Simulation summary

We ran PBE on a sheet of Al₂BN₃ (-1% biaxial strain in its plane) and found that its ionization energy is 5.3 eV.
When hexagonal GdZnTl (P6₃/mmc) (+0.8% biaxial strain in the (0001) plane) is calculated with PBEsol, the lattice constant a is 4.715 Å, the lattice constant c is 7.084 Å, the density is 10.40 g/cm³, the mean distance to the nearest neighbour is 2.897 Å, the shortest distance from Tl to its first shell of neighbours is 2.722 Å and the longest distance from Tl to its first shell of neighbours is 2.722 Å.
We ran r2SCAN on BaZrS3 (Pnma) (on the lattice of BaZrSe3) and found that its elastic Debye temperature is 251.2 K.
Experiment gives GaN (P63mc) a band gap of 3.39 eV (wurtzite, 298 K). We ran GW (G0W0 from PBE) on GaN and found that its calculated band gap is 3.1 eV.
When hexagonal InAlO₃ (P6₃/mmc) is calculated with LDA, the calculated band gap is 2.5 eV.
We ran Tersoff (force field) on orthorhombic ordered Si₀.₅Ge₀.₅ (Pnma) (+1% uniaxial strain along [010]) and found that its volume is 21 Å³/atom.
When NiAs-type PtSb (started as P63/mmc) is calculated with LAK, the density of states within about 0.2 eV of the Fermi level is 0.448 states/eV per atom and the mean Fermi velocity is 7.897 10⁵ m/s.
When monoclinic WSi₃O₈ (C2) is calculated with MACE-MPA-0 (machine-learned potential), the bulk modulus is 14 GPa.